We ran B2GP-PLYP-D3(BJ)//ωB97X-D3(BJ) on the gas-phase electron-impact dissociative ionization AlI3 + e⁻ → I⁺ + AlI2 + 2e⁻ (remark: not checked against measurements) and found that its thermodynamic threshold (T = 0 K) is 13.58 eV.
When dissociative ionization of gas-phase TaCl2I by electron impact to give TaCl2⁺ + I + 2e⁻ is calculated with PBE0-D3(BJ)//ωB97X-D3(BJ) (remark: not checked against measurements; includes a large, rough spin-orbit shift; a ground state's spin is unsure), the thermodynamic threshold (T = 0 K) is 11.10 eV.
We ran B2GP-PLYP-D3(BJ)//ωB97X-D3(BJ) on the gas-phase ion-pair formation e⁻ + GeMe3I → GeMe2I⁺ + CH3⁻ + e⁻ (remark: not checked against measurements) and found that its thermodynamic threshold (T = 0 K) is 10.06 eV.
When the gas-phase dissociative electron attachment e⁻ + 4-MeOC6H4NH2 → C7H7O⁻ (SMILES COc1cc[c]cc1) + NH2 (parent molecule: 4-methoxyaniline) is calculated with ωB97M-V//ωB97X-D3(BJ) (remark: not checked against measurements), the thermodynamic threshold (T = 0 K) is 3.35 eV.
We ran PBE0-D3(BJ)//ωB97X-D3(BJ) on the gas-phase dissociative ionization e⁻ + As(NMe2)3 → As(NMe2)2 + NMe2⁺ + 2 e⁻ (remark: not checked against measurements; a ground state's spin is unsure; the ion is taken intact, though it has a lower isomer) and found that its thermodynamic threshold (T = 0 K) is 10.99 eV.
We ran PBE0-D3(BJ)//ωB97X-D3(BJ) on the gas-phase dissociative ionization e⁻ + MoO2Cl2(AsH3) → MoO2Cl(AsH3) + Cl⁺ + 2 e⁻ (remark: not checked against measurements) and found that its thermodynamic threshold (T = 0 K) is 16.35 eV.
When the production of CF3⁻ plus C2F3 by dissociative attachment of a free electron to vapor-phase C3F6 (parent molecule: hexafluoropropene) is calculated with ωB97M-V//ωB97X-D3(BJ) (remark: not checked against measurements), the thermodynamic threshold (T = 0 K) is 2.95 eV.
We ran ωB97M-V//ωB97X-D3(BJ) on the gas-phase ion-pair formation e⁻ + In(MeCp)Me → InMe⁺ + MeCp⁻ + e⁻ (remark: not checked against measurements) and found that its thermodynamic threshold (T = 0 K) is 6.88 eV.
We ran r²SCAN-D4//ωB97X-D3(BJ) on the gas-phase dissociative electron attachment e⁻ + GaMe(tBu) → Ga(tBu) + CH3⁻ (remark: not checked against measurements) and found that its thermodynamic threshold (T = 0 K) is 1.63 eV.
We ran PBE0-D3(BJ)//ωB97X-D3(BJ) on the gas-phase ion-pair formation e⁻ + AlCl(OH)2 → Al(OH)2⁺ + Cl⁻ + e⁻ (remark: not checked against measurements; a structure keeps a stray imaginary mode) and found that its thermodynamic threshold (T = 0 K) is 8.83 eV.
We ran ωB97M-V//ωB97X-D3(BJ) on the gas-phase dissociative ionization e⁻ + ZnCl2(PMe3) → ZnCl2 + PMe3⁺ + 2 e⁻ (remark: not checked against measurements) and found that its thermodynamic threshold (T = 0 K) is 8.80 eV.
When the dipolar dissociation (DD) channel e⁻ + TeO(OH) → O⁻ + [Te(OH)]⁺ + e⁻ (gas phase) is calculated with r²SCAN-D4//ωB97X-D3(BJ) (remark: not checked against measurements), the thermodynamic threshold (T = 0 K) is 11.09 eV.